Simulation summary

We ran DFT (r2SCAN) on beryllium zinc sulfide (BeZn3S4) (space group P-43m, cubic) and found that its hole mass (harmonic mean over directions) is 0.478 m_e and its energy of mixing from ZnS and BeS in the F-43m structure is 19.46 meV/atom. We ran DFT (r2SCAN) on Au2Cs2Te5Se (space group C2, monoclinic) and found that its hole mass (harmonic mean over directions) is 0.658 m_e, its highest zone-centre vibration of the computed cell is 187.3 cm⁻¹ and its energy of mixing from CsAuSe3 and CsAuTe3 in the C2/c structure is 6.638 meV/atom. When BaAsBS4 (space group C2/m, monoclinic) is calculated with DFT (r2SCAN) (remark: doubtful), the hole mass (harmonic mean over directions) is 1.477 m_e. When ordered Sn0.125Si0.875C (space group F-43m, cubic) is calculated with DFT-LDA, the hole mass (harmonic mean over directions) is 0.662 m_e.